Computed values

Calculations on a neutral interstitial oxygen atom in TiIrP (space group Pnma, orthorhombic) (24 atoms per supercell) with HSE06 yield an electronic density of states near the Fermi level (within about 0.4 eV) of 0.193 states/eV per atom.
With r²SCAN+D3(BJ), we obtain for a 2D form of AgAuCl4 (space group C2/c, monoclinic) (layer count 2) a VBM depth below vacuum of 7.01 eV.
With HSE06, we obtain for a slab model of the (100) surface of InP (≈14 Å thick, P → N substitution at the outermost P sites) a CBM depth below vacuum of 4.43 eV.
Calculations on the (101) surface of Cu2ZnBr4 (space group I-42m) (5.0 Å film) with HSE06 yield a VBM depth below vacuum of 6.61 eV.
Calculations on the (10-10) Y2Rh3Si surface (space group P63/mmc, hexagonal) (14.2 Å thick film) with HSE06 yield an electron work function of 3.12 eV.
Calculations on AgPdAuSn4 (space group P2/m, monoclinic) with PBEsol yield an electronic density of states near the Fermi level (within about 0.4 eV) of 0.379 states/eV per atom and a ΔE_mix vs. R-3m Pd2AuSn4 and R-3m Ag2AuSn4 of 5.457 meV/atom.
Calculations on the neutral fluorine vacancy (site 1 of 3) in a sheet of In3SeF7 (33 atoms per supercell) with r²SCAN+D3(BJ)-ATM (remark: doubtful) yield an electron work function of 4.32 eV.
Calculations on RuCo2CuAl4 (space group P4/mmm, tetragonal) with BEEF-vdW yield an electronic density of states near the Fermi level (within about 0.4 eV) of 0.376 states/eV per atom.
With vdW-DF-cx, we obtain for the (110) Ti3ZnAl surface (space group Cmcm, orthorhombic) (7.6 Å thick film) (remark: doubtful: it includes the strain energy of another functional's geometry) a surface formation energy of 2.21 J/m2.
Calculations on N substituting for P in Ga4PAs3 (space group P-4m2) (1 in 4) with PBEsol yield a substitution energy E_sub of 1.13 eV.
Calculations on the (10-10) Ti6CoSe2 surface (space group P-62m, hexagonal) (11.9 Å thick film) with r2SCAN yield a mean nearest-neighbour (NN) spacing of 2.513 Å, a film thickness (nucleus to nucleus) of 10.37 Å and a minimum atomic pair distance r_min of 2.307 Å.
With SevenNet-l3i5 (machine-learned potential), we obtain for the (10-10) FeGa2Al6 surface (space group P-62m, hexagonal) (6.1 Å thick film) a surface formation energy of 0.65 J/m2.